First-principles data

Task: estimate the PET-OMat-S (machine-learned potential) result for Hg2Cd3S3Se2 (R3m).
Answer: lowest zone-centre optic mode frequency (negative when imaginary) 19.72 cm-1, isotropic average of the lattice thermal conductivity tensor at room temperature 1.641 W/(m·K), 300 K lattice thermal conductivity (LTC) transverse to the c axis 1.887 W/(m·K), c-axis phonon thermal conductivity κph at room temperature 1.149 W/(m·K) and lattice thermal conductivity (κxx + κyy + κzz)/3 at room temperature with one isotope per element 1.659 W/(m·K)

Q: What does DFT-PBEsol give for GaSc2YN4 (Pmm2)?
A: The lowest zone-centre optic mode frequency (negative when imaginary) is 114.1 cm-1, the average high-frequency dielectric constant is 6.741 and the n_avg (long-wavelength limit, mean over directions) is 2.596.

Q: What does DFT (r2SCAN) give for In4AlGaP2As4 (Cm) (+0.75% biaxial strain in the (001) plane)?
A: The lowest zone-centre optic mode frequency (negative when imaginary) is 46.99 cm-1.

Task: estimate the DFT (r2SCAN) result for K2GeH6 (P-3m1) (with the lattice vectors of K2SiH6).
Answer: lowest zone-centre optic mode frequency (negative when imaginary) 118.1 cm-1, average high-frequency dielectric constant 3.413 and n_avg (long-wavelength limit, mean over directions) 1.847

Task: estimate the r2SCAN+rVV10 result for ordered MoS1.5Se0.5 (Pm).
Answer: lowest zone-centre optic mode frequency (negative when imaginary) 132.9 cm-1

Task: estimate the SevenNet-l3i5 (machine-learned potential) result for CdAg2SiTe4 (I-42m).
Answer: lowest zone-centre optic mode frequency (negative when imaginary) 27.01 cm-1

Task: estimate the MACE-MPA-0 (machine-learned potential) result for ordered Ta0.2Nb0.8 (R-3m) (remark: doubtful: it relaxed to a cell whose proportions differ from the given one's by over 8%).
Answer: lowest zone-centre optic mode frequency (negative when imaginary) 114.7 cm-1

Task: estimate the DFT-PBEsol result for AlAg4 (Cmmm).
Answer: lowest zone-centre optic mode frequency (negative when imaginary) 57.10 cm-1

Task: estimate the r2SCAN+D3(BJ) result for ZnMg2O3 (Immm).
Answer: lowest zone-centre optic mode frequency (negative when imaginary) 167.6 cm-1, average high-frequency dielectric constant 3.491 and n_avg (long-wavelength limit, mean over directions) 1.868

Q: What does DFT-PBEsol give for Sc3SeS (P2/m) (with the lattice vectors of In3SeS)?
A: The lowest zone-centre optic mode frequency (negative when imaginary) is 76.56 cm-1.

Task: estimate the DFT-PBEsol result for CdBa2B2O6 (C2/m) (+2% uniaxial deformation along [010]).
Answer: lowest zone-centre optic mode frequency (negative when imaginary) 83.21 cm-1, average high-frequency dielectric constant 3.676 and n_avg (long-wavelength limit, mean over directions) 1.917

Task: estimate the hybrid DFT (HSE06) result for AuPt (R-3m).
Answer: lowest zone-centre optic mode frequency (negative when imaginary) 65.66 cm-1